Simulation summary

MgSc2GeO6 [R-3] | PET-OMat-S (machine-learned potential) | lowest Γ-point phonon frequency excluding acoustic modes (imaginary reported as negative) 222.9 cm-1 | Tr(κ_L)/3 at 300 K 8.851 W/m-K | 300 K lattice thermal conductivity (LTC) transverse to the c axis 9.447 W/m-K | c-axis lattice thermal conductivity at 300 K 7.660 W/m-K | κ_l,avg (300 K, no isotope scattering) 8.916 W/m-K
SrRu2S4O2 [No. 5], under biaxial strain of +1% in the (001) plane | r2SCAN meta-GGA | lowest Γ-point phonon frequency excluding acoustic modes (imaginary reported as negative) 43.69 cm-1